{"compound": "freestanding (001)-oriented ZrO₂ thin film 6 cation layers thick, cut from the ferroelectric orthorhombic Pca2_1 phase", "system": "polar axis along c, 1×2 supercell (53 Å²) with 2 OH⁻ adsorbed on the positive surface and 2 H⁺ on the negative surface, 2 Nd substituting for Zr and 1 oxygen vacancy, dopants in the outermost cation layer of the positive polar surface", "method": "PBEsol on r2SCAN+rVV10 geometries", "remark": "not checked against measurements; includes a lasting rearrangement of the host", "energy of solution of Nd from hexagonal Nd₂O₃, releasing monoclinic ZrO₂ [eV per Nd]": -0.530}
{"compound": "a free-standing (-111) film of 6 cation layers cut from monoclinic (P21/c) HfO2", "system": "bare, doped with 2 Nd for Hf and 1 O vacancy per 44 Å² cell, dopants in the second cation layer", "method": "r2SCAN+rVV10", "remark": "not checked against measurements; includes a move of the O vacancy to the surface", "energy of solution of Nd from hexagonal Nd₂O₃, releasing monoclinic HfO₂ [eV per Nd]": 0.520, "change in E_vac(dopant side) − E_vac(far side) due to doping [eV]": -0.10}